BeMg3SeTe3 [#156] by HSE (remark: without LO-TO splitting) → ω_max(Γ) 462 cm-1
Ga7P3As3Sb [R3m], +1.2% uniaxial strain along [0001] by r²SCAN (remark: without LO-TO splitting) → ω_max(Γ) 369 cm-1
YVOSe2 [C2/m], at 2.5 GPa by PBEsol+SOC → near-Fermi-level density of states (DOS, window half-width ≈ 0.2 eV) 0.742 states/eV per atom, maximum local spin moment 1.868 Bohr magnetons, max. abs. orbital moment on a single atom 0.047 Bohr magnetons
AgPt7Ge2 [Cm] by SevenNet-0 (machine-learned potential) (remark: doubtful: it relaxed to a cell whose proportions differ from the given one's by over 8%; without LO-TO splitting) → ω_max(Γ) 211 cm-1
KInS2 [#156] by MGGAC → average electron effective mass 0.28 m_0
V3C2N [#71] by MACE-MPA-0 (machine-learned potential) → formation energy from the elements -0.7 eV atom⁻¹
K2ZrTaO6 [Fm-3m] by r²SCAN (remark: doubtful) → intrinsic resistivity at 300 K 41 uOhm cm
Mg2CdZnTe4 [#115] by r²SCAN → formation energy from the elements -0.8 eV atom⁻¹
LiPdAu6 [I4/mmm] by PET-OMat-S (machine-learned potential) → average volume per atom 17 Å³ per atom
VRuRhZn [#216] by EV93 → calculated bandgap 0.0 eV
TiW2Al2 [P4/mbm] by HSE → formation energy from the elements -0.1 eV atom⁻¹
TiCuB [#63], -0.75% biaxial strain in the (001) plane by N12 → average volume per atom 11 Å³ per atom
BeCdSn2SbAs3 [Cm], -2.4% biaxial strain in the (001) plane by r²SCAN → E_strained − E_unstrained 8.709 meV per atom, average of the two in-plane principal stresses (tension taken as positive) -2.257 GPa
CuAg3In2 [#10] by r²SCAN → near-Fermi-level density of states (DOS, window half-width ≈ 0.2 eV) 0.291 states/eV per atom, directionally averaged bare plasma frequency 8.219 eV, orientation-averaged ρλ product 9.567 10⁻¹⁶ Ω m²
1T-HfS2 by r²SCAN+rVV10 (remark: doubtful: two programs disagree under rev-vdW-DF2) → length of lattice vector c 5.869 Å [observed: a = 3.635, c = 5.837 Å (octahedral coordination)]
H3BOF4 [#2] by HSE06+D3(BJ) → calculated bandgap 10.1 eV